DFT results

gas-phase EI fragmentation pathway GeF(OH) + e⁻ → [GeF]⁺ + OH + 2e⁻ by ωB97M-V//ωB97X-D3(BJ) (remark: not checked against measurements) -> reaction threshold energy from thermochemistry at 0 K 12.03 eV
electron-impact fragmentation of Co(CO)3 gas into the anion Co(CO)2⁻ and the cation CO⁺ by CCSD(T)//ωB97X-D3(BJ) (remark: not checked against measurements; some of this molecule's thresholds have a large triples correction; spin-contaminated; a ground state's spin is unsure) -> reaction threshold energy from thermochemistry at 0 K 14.60 eV